* mercury difluoride (HgF2) in Pnma, no. 62, uniaxial strain ε = +2% along [100]: hybrid DFT (HSE06) maximum distance from F to its first-shell neighbors 2.464 Å, mean transverse strain ε_trans -1.471 %
* seleninyl difluoride (SeOF2) in Pca2_1, no. 29: r2SCAN+D3(BJ) maximum distance from F to its first-shell neighbors 1.754 Å